Simulation summary

ordered In0.5Ga0.5Sb in C222, no. 21, neutral missing Ga atom (v_Ga) (site 1 of 2), 36-atom supercell by HSE -> electronic DOS in a window of about ±0.4 eV centered on the Fermi energy 0.368 states/eV per atom
PuFe3B2 in P6/mmm, no. 191 by SCAN+rVV10 (remark: doubtful) -> electronic DOS in a window of about ±0.4 eV centered on the Fermi energy 1.193 states/eV per atom, spin polarization near the Fermi level 72.32 %, largest on-site spin moment 5.085 μ_B
Pt7Ni2 in P-31m, no. 162, Au at the Ni position (Au_Ni), substituted fraction x = 1/6 by GGA-PBEsol -> electronic DOS in a window of about ±0.4 eV centered on the Fermi energy 1.457 states/eV per atom, spin polarization near the Fermi level -24.82 %, net spin magnetisation per cell 7.404 μ_B, largest on-site spin moment 0.849 μ_B
FeRu4CoAl6 in Amm2, no. 38 by HSE (remark: not the ground state) -> electronic DOS in a window of about ±0.4 eV centered on the Fermi energy 0.209 states/eV per atom, spin polarization near the Fermi level -23.04 %, largest on-site spin moment 3.181 μ_B
Zr3C2S in P63/mmc, no. 194, neutral missing C atom (v_C), 48-atom supercell by GGA-PBEsol -> electronic DOS in a window of about ±0.4 eV centered on the Fermi energy 0.273 states/eV per atom
Pt5S4Se3Te3 in P3m1, no. 156, neutral Se-on-Pt antisite defect (Se_Pt) (site 1 of 5), 45-atom supercell by HSE06+D3(BJ) (remark: doubtful: the average over energy may be far from the value at the Fermi level itself, and can even change the other way) -> electronic DOS in a window of about ±0.4 eV centered on the Fermi energy 0.153 states/eV per atom
tetra-auricupride (AuCu), Sb at the Cu position (Sb_Cu), substituted fraction x = 1/16 by BEEF-vdW -> electronic DOS in a window of about ±0.4 eV centered on the Fermi energy 0.291 states/eV per atom
Mo2C in P-31m, O substituting for C (site 2 of 2), 1 in 9 by HSEsol -> electronic DOS in a window of about ±0.4 eV centered on the Fermi energy 0.482 states/eV per atom
Nb3Co8Al in Pmmm, no. 47 by GGA-PBEsol (remark: doubtful: the average over energy may be far from the value at the Fermi level itself, and can even change the other way) -> electronic DOS in a window of about ±0.4 eV centered on the Fermi energy 0.790 states/eV per atom
Sb3AsTe3 in C2/m, neutral Sb vacancy (site 1 of 3), 42-atom cell by r²SCAN -> electronic DOS in a window of about ±0.4 eV centered on the Fermi energy 0.217 states/eV per atom
Pt4Cu5Ge in P-1 by r²SCAN -> electronic DOS in a window of about ±0.4 eV centered on the Fermi energy 0.321 states/eV per atom
Ta4V5WC5 in P3m1, no. 156 by PBEsol+SOC -> electronic DOS in a window of about ±0.4 eV centered on the Fermi energy 0.479 states/eV per atom
orthorhombic PtSi in Pnma by r2SCAN+rVV10 -> electronic DOS in a window of about ±0.4 eV centered on the Fermi energy 0.237 states/eV per atom
AgCu4F8 in C2/m, no. 12, neutral missing F atom (v_F) (site 2 of 3), 26-atom supercell by GGA-PBEsol -> electronic DOS in a window of about ±0.4 eV centered on the Fermi energy 0.374 states/eV per atom, spin polarization near the Fermi level -90.64 %, net spin magnetisation per cell 5 μ_B, largest on-site spin moment 0.553 μ_B
half-Heusler YbPtSb, neutral Sb-on-Pt antisite defect (Sb_Pt), 24-atom supercell by HSE -> electronic DOS in a window of about ±0.4 eV centered on the Fermi energy 0.928 states/eV per atom
CuFeCoGe2 in P2/c, no. 13, Li at the Cu position (Li_Cu), substituted fraction x = 1/6 by GGA-PBEsol -> electronic DOS in a window of about ±0.4 eV centered on the Fermi energy 0.653 states/eV per atom
RuRhGa2 in P4/mmm by r²SCAN -> electronic DOS in a window of about ±0.4 eV centered on the Fermi energy 0.385 states/eV per atom
Ag5Cu4 in I4mm, no. 107 by HSE -> electronic DOS in a window of about ±0.4 eV centered on the Fermi energy 0.235 states/eV per atom
Mn3Rh2Se8 in C2/m, no. 12 by r²SCAN (remark: not the ground state) -> electronic DOS in a window of about ±0.4 eV centered on the Fermi energy 0.251 states/eV per atom, spin polarization near the Fermi level 55.44 %, largest on-site spin moment 4.461 μ_B
Hf3Te2 in I4/mmm, no. 139, Pb at the Hf position (Pb_Hf) (13-fold site), substituted fraction x = 1/15 by rev-vdW-DF2 -> electronic DOS in a window of about ±0.4 eV centered on the Fermi energy 0.559 states/eV per atom
SrHf2N3 in C2/m, no. 12, P at the N position (P_N) (4-fold site), substituted fraction x = 1/15 by GGA-PBEsol -> electronic DOS in a window of about ±0.4 eV centered on the Fermi energy 0.263 states/eV per atom
Ba4Cu3O6Se in Im-3m, no. 229 by r²SCAN -> electronic DOS in a window of about ±0.4 eV centered on the Fermi energy 0.158 states/eV per atom
YVO3 in Pnma, no. 62, Ba at the Y position (Ba_Y), 25% Ba-doped by GGA-PBEsol -> electronic DOS in a window of about ±0.4 eV centered on the Fermi energy 0.466 states/eV per atom, spin polarization near the Fermi level 91.97 %, net spin magnetisation per cell 7 μ_B, largest on-site spin moment 1.349 μ_B
Hf2CrIn in P4/mmm, no. 123, neutral O interstitial (O_i), 32-atom supercell by r²SCAN -> electronic DOS in a window of about ±0.4 eV centered on the Fermi energy 0.601 states/eV per atom
Fe11Si5 in Pm-3m, no. 221, Au at the Si position (Au_Si) (site 2 of 3), substituted fraction x = 1/10 by GGA-PBEsol -> electronic DOS in a window of about ±0.4 eV centered on the Fermi energy 0.920 states/eV per atom, spin polarization near the Fermi level 18.47 %, net spin magnetisation per cell 27.82 μ_B, largest on-site spin moment 2.570 μ_B
Zr2Si2TeSe in P4mm, no. 99 by optB88-vdW (remark: doubtful) -> electronic DOS in a window of about ±0.4 eV centered on the Fermi energy 0.210 states/eV per atom
ordered BaMg0.75Zn0.25 in P4/mmm, no. 123, In at the Zn position (In_Zn), substituted fraction x = 1/4 by r²SCAN -> electronic DOS in a window of about ±0.4 eV centered on the Fermi energy 0.886 states/eV per atom
Zr3PdPtNiAl3 in P-6 by MS0 -> electronic DOS in a window of about ±0.4 eV centered on the Fermi energy 0.480 states/eV per atom
LaCr6S8 in R-3, no. 148 by rVV10 -> electronic DOS in a window of about ±0.4 eV centered on the Fermi energy 0.463 states/eV per atom
Zr4O in Pm-3m, no. 221 by optB86b-vdW -> electronic DOS in a window of about ±0.4 eV centered on the Fermi energy 0.861 states/eV per atom
GeSiC in P-3m1, no. 164 by HSE -> electronic DOS in a window of about ±0.4 eV centered on the Fermi energy 0.045 states/eV per atom
In2Ag2Au2BiSb in Amm2 by r²SCAN -> electronic DOS in a window of about ±0.4 eV centered on the Fermi energy 0.379 states/eV per atom